Calculated properties

r2SCAN with HSE06 band edges run on PdSO4 (C2/c), interstitial Li (remark: further charges may be stable) finished: emission FWHM at 300 K for hole capture in charge state 0 = 0.52 eV
r2SCAN with HSE06 band edges run on magnesium zinc oxide (Mg3ZnO4) (No. 65), N_O center, site multiplicity 4, Wyckoff letter h, frac. coords 0.25 0 0.5 finished: FWHM at 300 K of the luminescence from electron capture by a centre of charge 0 = 0.69 eV